First-principles data

DFT-LDA predicts that Cu2AgNi3O6 (C2/m) (remark: doubtful: it includes the strain energy of another functional's geometry) has a ΔH_mix relative to CuNiO2 (C2/m) and AgNiO2 (C2/m) of 41.97 meV/atom.